Computed values

[HSE06 on r2SCAN geometries] Si3Ge (P-4m2) with Tl on 2.08% of the Si sites (7.5×10²⁰ cm⁻³), ordered alloy, periodic array of neutral dopants, site beside 2 Si and 2 Ge, at the undoped r2SCAN lattice, site symmetry mm2, no spin-orbit coupling (remark: this method missed its lab check; another form is close in energy, and other methods may prefer it; the band is ill-defined at some k-points; the mass is rough, as the band is strongly mixed): optical m* for p-type carriers = 0.358 m_e, intraband plasma frequency = 1.70 eV
[TASK on r2SCAN+rVV10 geometries] antimony-doped 2H-MoSe2 (P63/mmc) at a doping level of 3.2×10²⁰ atoms/cm³ (1% Se-site substitution), bulk layered material, ordered neutral dopants, lattice constants fixed at pristine r2SCAN+rVV10 values, SOC neglected (remark: the same calculation in HSE06 missed its lab check): optical m* for p-type carriers = 0.992 m_e, intraband plasma frequency = 0.670 eV
[HSE06 on r2SCAN geometries] F-43m GaP containing 7.7×10²⁰ cm⁻³ of Ge_P defects (3.12% of P sites), non-SOC calculation, ordered array of neutral impurities, host at its undoped r2SCAN lattice constants (remark: this method missed its lab check): optical m* for p-type carriers = 0.452 m_e, intraband plasma frequency = 1.53 eV
[TASK on r2SCAN geometries] heavily doped Ge (Fd-3m) with Zn substituting for 0.781% of the host atoms (3.4×10²⁰ cm⁻³), periodic neutral impurities, r2SCAN lattice of the undoped host, spin-orbit coupling neglected, conduction band minimum taken at the L point (remark: the same calculation in HSE06 missed its lab check; the mass is rough, as the band is strongly mixed): optical m* for p-type carriers = 0.284 m_e, intraband plasma frequency = 1.82 eV